compound & symmetry & theory & calculated band gap [eV] \\
\hline
Ba3Ir4Pb4 & I-43m & DFT (r2SCAN) & 0.00 \\
CsBaLa₃Sb₂TeSeS & R3m & hybrid DFT (HSE06) & 0.76 \\